anhydrite (CaSO4) (Cmcm, No. 63) by r2SCAN+rVV10 => κ_lat along the a axis at 300 K from the phonon Boltzmann equation in r2SCAN 5.84 W m-1 K-1, b-axis κ_l at T = 300 K obtained by solving the BTE with the r²SCAN functional 6.36 W m-1 K-1, κ_ph ∥ c (300 K, BTE, r2SCAN) 5.72 W m-1 K-1, phonon mean free path at 50% cumulative lattice thermal conductivity at 300 K (BTE, r2SCAN) 16.3 nm, isotope-pure κ_ph at T = 300 K, averaged over directions (BTE, r2SCAN) 6.02 W m-1 K-1, τ_4ph⁻¹/τ_tot⁻¹ for heat-carrying modes (r2SCAN-BTE, T = 300 K) 21.2 % [measured: thermal conductivity 4.8 W/(m K) (anhydrite, approximate value for the rock-forming mineral), thermal conductivity 4.76 W/(m K) (anhydrite, polycrystal, 298 K, mineral aggregate, average over orientations)]
tetragonal magnesium mercury zinc selenide Mg2HgZn2Se5 (I-4m2, No. 119) by DFT (r2SCAN) => κ_lat along the a axis at 300 K from the phonon Boltzmann equation in r2SCAN 3.39 W m-1 K-1, b-axis κ_l at T = 300 K obtained by solving the BTE with the r²SCAN functional 3.39 W m-1 K-1, κ_ph ∥ c (300 K, BTE, r2SCAN) 1.31 W m-1 K-1, phonon mean free path at 50% cumulative lattice thermal conductivity at 300 K (BTE, r2SCAN) 15.7 nm, isotope-pure κ_ph at T = 300 K, averaged over directions (BTE, r2SCAN) 2.80 W m-1 K-1, τ_4ph⁻¹/τ_tot⁻¹ for heat-carrying modes (r2SCAN-BTE, T = 300 K) 22.0 %